Ru (space group P63/mmc), under a constant hydrostatic pressure of 4 GPa, in tension along [0001], other stresses relaxed, stress and strain counted from the hydrostatic state by r²SCAN → separation of the neighboring ruthenium atoms pulled apart most under tensile loading to 0% strain 2.631 angstrom, separation of the neighboring ruthenium atoms pulled apart most under tensile loading to 1% strain 2.647 angstrom, separation of the neighboring ruthenium atoms pulled apart most under tensile loading to 2.5% strain 2.670 angstrom, separation of the neighboring ruthenium atoms pulled apart most under tensile loading to 5% strain 2.709 angstrom, separation of the neighboring ruthenium atoms pulled apart most under tensile loading to 7.5% strain 2.750 angstrom